First-principles data

With DFT-r2SCAN, we obtain for Cl trapped at a vacancy of V in V2AlC (P63/mmc) (Cl next to 3 V, one Al atom moved from its own site to a site of V) an energy quantum of the softest of the three localised chlorine vibrations with the host held fixed of 32 meV, a second-lowest of the three local vibrational mode energies of Cl (host atoms fixed) of 33 meV and a highest Cl vibrational frequency ħω in the rigid-lattice approximation of 39 meV. Calculations on a vanadium atom occupying a tin lattice site in rutile SnO2 (P4_2/mnm) (lowest-energy configuration for each charge state) with DFT-HSE06 (remark: the supercell may bias an open shell's anisotropy; not checked against measurements) yield an E_f(strained) − E_f(unstrained) for q = -1 at E_F = E_VBM, hydrostatic ΔV/V_0 = -1.5% of -52 meV, an E_f(strained) − E_f(unstrained) for q = -1 at E_F = E_VBM, hydrostatic ΔV/V_0 = +1.5% of 48 meV, a strain-induced shift in formation energy under -2% in-plane biaxial strain on (001), q = -1, E_F = E_VBM of -75 meV, a strain-induced shift in formation energy under +2% in-plane biaxial strain on (001), q = -1, E_F = E_VBM of 61 meV, a strain-induced shift in formation energy for charge state q = -1 with E_F at the valence band maximum, uniaxial stress along [100], ε = -1% of -5 meV and a strain-induced shift in formation energy for charge state q = -1 with E_F at the valence band maximum, uniaxial stress along [100], ε = +1% of 9 meV. Calculations on Rh in place of one Ir atom 0.7 Å below the stepped Ir(211) surface with r2SCAN+rVV10 on rescaled rev-vdW-DF2 geometries (remark: the same calculation in rev-vdW-DF2 missed its lab check on pure metals) yield a substitution energy of Rh for Ir relative to bulk Rh and bulk Ir of -0.08 eV and a segregation energy E_seg with respect to the same type of site at a depth of 4.6 Å (negative if this site is favoured) of 0.00 eV. Calculations on the reaction Ge-H* + SiH(NMe2)3 → Ge-SiH(NMe2)2* + HNMe2 (ligand exchange on a hydrogen-ended surface) on H-saturated Ge(100)-(2×1) dimer surface, one H per dimer atom (1.28 nm² supercell) with r2SCAN+rVV10 yield a difference in zero-point energy between the transition state and the adsorbed state of 0.14 eV, a ZPE correction to the transition state energy, referenced to the separated reactants of 0.15 eV, a ΔZPE_ads before reaction of 0.01 eV and a zero-point vibrational contribution to the energy of reaction, from isolated reactants to isolated products of 0.07 eV. With PBEsol on HSE06 geometries, we obtain for a technetium atom occupying a germanium lattice site (TcGe) in rutile GeO2 (P4_2/mnm) (charge -1, spin 1, about D2h symmetry, nucleus: Ge with 6 O at 1.84 to 1.92 Å, 3.46 Å from the atom with the most spin, mean of 4 alike) (remark: the isotropic part lacks core polarization) an isotropic hyperfine coupling A_iso of the ⁷³Ge nucleus of -6.62 MHz and a ⁷³Ge axial hyperfine parameter b (defined by A∥ = a + 2b) of -0.18 MHz. Calculations on the reaction Sb(CH3)3(g) → Sb(CH3)2* + CH3* (dissociative adsorption) at the two atoms of one dimer (bare As and bare As) on bare InAs(001)-β2(2×4) (upper dimer, 2.96 nm² supercell) with r2SCAN+rVV10 (remark: not checked against measurements; the adsorbed state is at another site) yield a reactant adsorption energy (negative if bound) of -1.07 eV. Calculations on monoclinic (P21/c) ZrO2 with Ba on 3.12% of the cation sites and Nb on 6.25% of the cation sites (stress-free, one quasi-random Zr29Nb2BaO64 cell) with DFT-PBEsol (remark: not checked against measurements) yield an energy relative to the polar orthorhombic Pca2_1 phase of -43.6 meV per formula unit. Calculations on the surface reaction Al(CH3)2Cl2(ads) + RuCl(CO)3(ads) → Ru(CH3)Cl(CO)3(ads) + Al(CH3)Cl2(ads) on Al/Ru-terminated RuAl(110) with harmonic transition-state theory on r2SCAN+rVV10//rev-vdW-DF2 (remark: the same calculation in rev-vdW-DF2 missed its lab check on barriers; the barrier may be far too high, as the path may not begin at the reactant's lowest pose; the path may not begin at the reactant's pose; the slab's lower magnetic state isn't used) yield a log10 of the backward rate constant in site⁻¹ s⁻¹ at 300 °C and unit coverages of -13.1. With G0W0@ωB97X-D3(BJ)//ωB97X-D3(BJ), we obtain for gaseous ZnMe(OMe) (name: methoxo(methyl)zinc) (remark: not checked against measurements) an ionisation energy of occupied level 14, counted from the highest, degenerate levels grouped of 29.6 eV. With LAK on r2SCAN geometries, we obtain for an In atom (bonded to 5 O; 3.42 Å from the defect) at interstitial H (charge +1; as a hydroxyl; nearest metals Ga at 2.3 Å, In at 2.4 Å, Ga at 2.6 Å, In at 3.0 Å and In at 3.4 Å) in amorphous In-Ga mixed oxide with a molar In-to-Ga ratio of 2:1 (remark: such values missed their lab check, which had only other elements; a learned potential made the glass) a ¹¹⁵In quadrupole coupling C_Q (eQV_zz/h) of -129 MHz. With DFT-r2SCAN, we obtain for an In atom (bonded to 5 O; to 6 O without the defect; 2.28 Å from the defect) at an O vacancy with one H 2.3 Å away (charge -1; as H on metal; the missing O was bonded to 3 In and 1 Ga; the metals nearest to the vacant site are Ga at 1.8 Å, In at 2.1 Å, In at 2.3 Å, In at 2.7 Å and Zn at 3.0 Å) in amorphous 3:1:2 indium-gallium-zinc oxide (remark: not checked against measurements; a learned potential made the glass; the structure isn't a minimum in HSE06; it may ionize in a larger cell; metals trap two of the electrons, and in HSE06 such forms are almost never as stable as charge +1; without the cell's charged background, about 0.2 eV higher per unit of positive charge; with the core hole its sign may differ) a ΔE_B(In 1s, initial state) with respect to the pristine-film In average of 0.40 eV and an initial-state In 1s core-level shift (CLS) from the same atom's binding energy in the pristine structure of 0.30 eV. With HSE06 ΔSCF on r2SCAN+rVV10 geometries, we obtain for an F atom (in F4S; bonded to S; F-S 1.63 Å) of reacted SF6 (split into F4S (on La) and 2 × F (on La)) on unfunctionalized (0001) face of hexagonal La2O3 (0.83 nm⁻² coverage) (remark: its lab check passed, but had no case like this; other products may be lower; a little less sure, as it converged slowly) a binding energy E_b of the fluorine 1s level with respect to the vacuum level of the surface without adsorbates (calibrated to one measured line) of 691.75 eV. With DFT-r2SCAN, we obtain for an O atom (bonded to 1 In and 3 Ga; 3.55 Å from the defect) at an O vacancy holding two H (charge +2; as one H on metal and a hydroxyl; the missing O was bonded to 2 In and 1 Ga; nearest metals Ga at 1.7 Å, In at 2.3 Å, In at 2.9 Å, In at 3.3 Å and Zn at 3.4 Å) in amorphous 3:1:1 indium-gallium-zinc oxide (remark: not checked against measurements; a learned potential made the glass; includes a lasting rearrangement of the glass; without the cell's charged background, about 0.2 eV higher per unit of positive charge; with the core hole its sign may differ) a ΔE_B(O 1s, initial state) with respect to the pristine-film O average of 0.71 eV and an initial-state O 1s core-level shift (CLS) from the same atom's binding energy in the pristine structure of 0.24 eV. Calculations on a complex of a magnesium atom occupying a zirconium lattice site and a vacancy on the oxygen sublattice (MgZr–VO) in baddeleyite (ZrO2) (charge +1, spin 1/2, on the O site with 3 Zr at a mean 2.09 Å, about C1 symmetry, nucleus: Zr with 7 O at 2.09 to 2.34 Å, 3.9 Å from the atom with the most spin) with DFT-HSE06 (remark: this charge is never the stable one) yield a Voronoi spin population of the atom of -0.002 electrons and an atomic d spin population ρ_d (PAW sphere) of -0.001 electrons. With r2SCAN+rVV10, we obtain for the band of the symmetric C-H stretch of CH3 bonded to N (6 modes per cell) at the reacting site after the step O-H* + HfCp(NMe2)3 → O-Hf(NMe2)3* + CpH on α-cristobalite SiO2(101) with 4.9 single silanols per nm² (1.6 nm² cell) (remark: the product may have lower forms) an average length of the bonds undergoing the stretching vibration of 1.101 Å and an axial component of the bond's Cartesian interatomic force constant of 27.4 eV/Å². Calculations on Au on Si's site next to Ga on Si's site in diamond cubic Si (Fd-3m) (charge -1, spin 1/2, about Cs symmetry, nucleus: Ga with 3 Si at 2.39 Å and 1 Au at 2.65 Å, part of the defect, 3.89 Å from the atom with the most spin) with DD-PBE0 on HSE06 geometries yield a Voronoi spin population of the atom of 0.011 electrons. With HSE06-D3(BJ)//r2SCAN+rVV10, we obtain for the etch step H2O2(g) → H2O (near the surface, with no covalent bond to it) + O (on the site's neighbour Si and a further Si), with the surface's Si-Si parted (the first reaction of H2O2 near the Ge-Si back bond of (*Ge)(*Si)(*SiH)GeH) on Si0.5Ge0.5(100)-(2×1), with one H on each dimer atom (near the site: one Si that starts bonded to Si at 2.34, Si at 2.36, Si at 2.39 and Ge at 2.40 Å, 1.22 nm² cell) (remark: its k-points omit Γ, so the gap may be too wide; one random arrangement of the alloy) a calculated thin-slab bandgap (before the etch step, surface states included) of 2.07 eV, an E_HOMO (slab, before reaction, vs. vacuum) of -5.26 eV, a lowest unoccupied level of the slab relative to the vacuum level before reaction of -3.19 eV, a calculated transition-state bandgap of the thin slab with surface states of 1.45 eV and a calculated E_g of the thin slab with adsorbed products, surface states included of 2.18 eV. With DFT (LDA), we obtain for monoclinic (P21/c) HfO2 with Y on 6.25% of the cation sites and W on 3.12% of the cation sites (stress-free, one quasi-random Hf29Y2WO64 cell) an average low-frequency dielectric constant at constant strain of 18.0, a smallest eigenvalue of the static ε_r tensor at zero strain change of 14.5, an intermediate principal static κ at fixed strain of 18.8 and a largest principal static dielectric constant at fixed strain of 20.8. With r2SCAN+rVV10//rev-vdW-DF2, we obtain for MoF6 adsorbed on the silicon-terminated (112) face of tetragonal MoSi2 already covered with 4.8 iodine atoms per square nanometer (supercell area of 1.24 nm²) (remark: the same calculation in rev-vdW-DF2 missed its lab check on clean surfaces; the surface itself rearranges; the layer rearranges into a higher form than its reference, and a lower one may exist; a ligand has nearly left the adsorbed molecule) an adsorption energy E_ads (negative = bound) of -1.76 eV and a ΔΔE_ads vs. clean surface (positive = weaker binding) of 1.40 eV. Calculations on the band of the bend of OH bonded to two Al (the higher in wavenumber of 2 such; one mode per cell) at the reacting site after the step O-H* + Ru(EtCp)2 → O-Ru(EtCp)* + EtCpH on hydroxylated α-Al2O3(0001), with 15.3 bridging OH per nm² (1.4 nm² cell) with DFT-PBEsol (remark: not checked against measurements; the product may have lower forms; less sure, as it couples to atoms that were held) yield an integrated IR absorption intensity per cell, polarised along the surface normal of 1.1 km/mol. With DFT-PBEsol, we obtain for Sc-substituted Zn0.67Mg0.33O in the zinc blende structure, 4.17% of cation sites, charge-balanced by empty cation sites (2.08% of cation sites) (σ = 0, single SQS configuration, Zn29Mg16Sc2O48) (remark: not checked against measurements) a lattice parameter a of 4.568 Å. Calculations on the Si-O bond-breaking step in wet etching of Al silicate by aqueous HF2⁻ (cluster model SiF3-OAl(OH)2(H2O)) (1 M etchant, 3 more waters treated explicitly, associative channel, distinct from the lowest-lying path found) with PBE0-D3(BJ)/SMD//B3LYP-D4 (remark: this method missed its lab check; the metal has fewer neighbors than in many solids, so may react far more easily than its film; the metal may hold too few waters; forms with a further bridge, which can be much lower, were left out) yield a largest free energy barrier at 25 °C measured from the reactants or any preceding minimum of 46.2 kJ mol⁻¹. With DFT-r2SCAN, we obtain for a single Ge impurity atom in glassy SiO2 with 1 OH group to 6 Si (0 charge state, average over supercells) (remark: not checked against measurements; the glass is a bond-switching model) an activation barrier for moving 10 Å from the ground-state site of 3.08 eV. Calculations on Mg on Si's site next to P on Si's site in beta-Si3N4 (P63/m) (charge +1, spin 1, about C1 symmetry, nucleus: P with 4 N at 1.57 to 1.69 Å, part of the defect, 3.58 Å from the atom with the most spin) with DFT-HSE06 yield a Voronoi spin population of the atom of 0.001 electrons, an atomic p spin population ρ_p (PAW sphere) of -0.001 electrons and an atomic d spin population ρ_d (PAW sphere) of 0.001 electrons.